DFT results

## Mg$_{2}$Ru$_{2}$Sn (No. 127)
DFT (PBEsol) results
electronic DOS in a window of about ±0.2 eV centered on the Fermi energy: 0.894 states/eV per atom
Voigt–Reuss–Hill shear modulus: 41.62 GPa
Hill-averaged Young's modulus: 110.4 GPa
C11: 206.1 GPa
C12: 146.5 GPa
C13: 69.16 GPa

## Fe$_{4}$Ni$_{5}$ (100) surface (No. 139), 15.0 Å slab
HISS results
electronic DOS in a window of about ±0.2 eV centered on the Fermi energy: 0.158 states/eV per atom
maximum site-projected spin moment: 3.429 Bohr magnetons

## Sc$_{3}$Ir$_{2}$Zn (101) surface (No. 123), 12.1 Å slab
v2-sregTM results
electronic DOS in a window of about ±0.2 eV centered on the Fermi energy: 0.626 states/eV per atom

## LaZr$_{2}$Ir$_{2}$ (100) surface (No. 139), 9.0 Å slab
DFT (r2SCAN) results
electronic DOS in a window of about ±0.2 eV centered on the Fermi energy: 1.192 states/eV per atom

## VSn$_{2}$, (0001)-oriented slab, around 7 angstroms thick, outermost tin swapped out for germanium
DFT (r2SCAN) results
electronic DOS in a window of about ±0.2 eV centered on the Fermi energy: 0.804 states/eV per atom
DOS spin polarization near E$_{F}$: 30.15 %
maximum site-projected spin moment: 2.646 Bohr magnetons

## BaAuO$_{2}$ (11$\bar{2}$0) surface (No. 194), 4.2 Å slab
DFT (PBEsol) results
remark: doubtful: a missing or small moment may come from starting with too little spin, or none
electronic DOS in a window of about ±0.2 eV centered on the Fermi energy: 1.645 states/eV per atom

## BaPdAg$_{2}$Ga$_{4}$ (10$\bar{1}$0) surface (No. 166), 6.3 Å slab
r2SCAN+D3(BJ)-ATM results
electronic DOS in a window of about ±0.2 eV centered on the Fermi energy: 0.371 states/eV per atom

## TiPd, (010)-oriented slab, about 11 Å thick, orientation given in the ordered crystal's axes, with gold in place of the outermost palladium
hybrid DFT (HSE06) results
electronic DOS in a window of about ±0.2 eV centered on the Fermi energy: 0.851 states/eV per atom

## Nb$_{4}$Rh (0001) surface (No. 166), 13.8 Å slab
rev-vdW-DF2 results
electronic DOS in a window of about ±0.2 eV centered on the Fermi energy: 1.054 states/eV per atom

## LaAg$_{2}$Zn (11$\bar{2}$0) surface (No. 166), 6.9 Å slab
DFT (r2SCAN) results
electronic DOS in a window of about ±0.2 eV centered on the Fermi energy: 0.741 states/eV per atom

## NiCuAl$_{2}$ (110) surface (No. 123), 6.1 Å slab
DFT (r2SCAN) results
electronic DOS in a window of about ±0.2 eV centered on the Fermi energy: 0.407 states/eV per atom

## Rh$_{2}$CoSn (100) surface (No. 139), 8.0 Å slab
MS1 results
electronic DOS in a window of about ±0.2 eV centered on the Fermi energy: 0.679 states/eV per atom
DOS spin polarization near E$_{F}$: -14.18 %
maximum site-projected spin moment: 2.048 Bohr magnetons

## VRh3 (P63/mmc), (0001) surface, 10.7 Å film
DFT (PBEsol) results
electronic DOS in a window of about ±0.2 eV centered on the Fermi energy: 1.097 states/eV per atom

## Pd$_{2}$AuBi (No. 225)
hybrid DFT (HSE06) results
electronic DOS in a window of about ±0.2 eV centered on the Fermi energy: 0.273 states/eV per atom
average electron speed at the Fermi level: 10.58 10⁵ m/s

## Sr$_{2}$In$_{3}$Bi$_{2}$ (110) surface (No. 12), 9.5 Å slab
N12 results
electronic DOS in a window of about ±0.2 eV centered on the Fermi energy: 0.457 states/eV per atom

## Hf$_{2}$Ti$_{2}$BiSb (100) surface (No. 107), 7.9 Å slab
hybrid DFT (HSE06) results
electronic DOS in a window of about ±0.2 eV centered on the Fermi energy: 0.720 states/eV per atom

## Co4PdAl5 (P4/mmm), (110) surface, 7.9 Å film
DFT (r2SCAN) results
electronic DOS in a window of about ±0.2 eV centered on the Fermi energy: 0.688 states/eV per atom

## LaOsGe$_{3}$ (100) surface (No. 107), 4.4 Å slab
WC results
electronic DOS in a window of about ±0.2 eV centered on the Fermi energy: 0.566 states/eV per atom

## MnPdNiGa (100) surface (No. 119), 5.7 Å slab
DFT (PBEsol) results
electronic DOS in a window of about ±0.2 eV centered on the Fermi energy: 0.595 states/eV per atom
DOS spin polarization near E$_{F}$: -19.97 %
maximum site-projected spin moment: 4.064 Bohr magnetons

## CoPt$_{2}$Cu (11$\bar{2}$0) surface (No. 160), 6.7 Å slab
DFT (PBEsol) results
electronic DOS in a window of about ±0.2 eV centered on the Fermi energy: 1.003 states/eV per atom
DOS spin polarization near E$_{F}$: -30.17 %
maximum site-projected spin moment: 2.012 Bohr magnetons

## L12 Pd$_{3}$Cu (311) surface, 11.5 Å slab
DFT (PBEsol) results
remark: doubtful
electronic DOS in a window of about ±0.2 eV centered on the Fermi energy: 1.093 states/eV per atom

## ordered In$_{0.5}$Ga$_{0.5}$As$_{0.5}$Sb$_{0.5}$ (110) surface (No. 99), 13.4 Å slab
DFT (LDA) results
electronic DOS in a window of about ±0.2 eV centered on the Fermi energy: 0.382 states/eV per atom

## ordered LaIn$_{0.5}$Ga$_{0.5}$ (110) surface (No. 225), 8.1 Å slab
HSE12 results
electronic DOS in a window of about ±0.2 eV centered on the Fermi energy: 0.866 states/eV per atom

## Nb3WMo2, (001) film, about 14 Å thick ({110} on the underlying cubic axes), with Si for the outermost Mo
DFT (PBEsol) results
electronic DOS in a window of about ±0.2 eV centered on the Fermi energy: 0.783 states/eV per atom

## Hf$_{2}$InN (11$\bar{2}$0) surface (No. 160), 8.0 Å slab
DFT (PBEsol) results
electronic DOS in a window of about ±0.2 eV centered on the Fermi energy: 0.675 states/eV per atom

## SrPd$_{5}$Bi$_{2}$, (001)-oriented slab, about 12 Å thick, orientation given in the ordered crystal's axes, with antimony in place of the outermost bismuth
DFT (r2SCAN) results
electronic DOS in a window of about ±0.2 eV centered on the Fermi energy: 0.649 states/eV per atom

## Pt5P2 (C2/c), (001) surface, 11.0 Å film
DFT (LDA) results
electronic DOS in a window of about ±0.2 eV centered on the Fermi energy: 0.489 states/eV per atom

## Co3PtNi2, (001) film, about 10 Å thick, with Fe for the outermost Co
hybrid DFT (HSE06) results
remark: doubtful: the run may have ended in a false, metastable or unconverged electronic or spin state
electronic DOS in a window of about ±0.2 eV centered on the Fermi energy: 0.284 states/eV per atom
DOS spin polarization near E$_{F}$: -25.13 %
maximum site-projected spin moment: 3.441 Bohr magnetons

## Sc$_{3}$Pt$_{2}$Al (100) surface (No. 71), 7.1 Å slab
r2SCAN+SOC results
electronic DOS in a window of about ±0.2 eV centered on the Fermi energy: 0.655 states/eV per atom

## Mg$_{5}$Ag$_{4}$Cu (101) surface (No. 123), 12.6 Å slab
SG4 results
remark: doubtful
electronic DOS in a window of about ±0.2 eV centered on the Fermi energy: 0.315 states/eV per atom

## BaZrP$_{2}$ (No. 166)
r2SCAN+SOC results
electronic DOS in a window of about ±0.2 eV centered on the Fermi energy: 0.133 states/eV per atom

## CoFe$_{2}$Se$_{4}$ (010) surface (No. 12), 6.9 Å slab
DFT (PBEsol) results
electronic DOS in a window of about ±0.2 eV centered on the Fermi energy: 0.740 states/eV per atom
DOS spin polarization near E$_{F}$: -14.22 %
maximum site-projected spin moment: 1.677 Bohr magnetons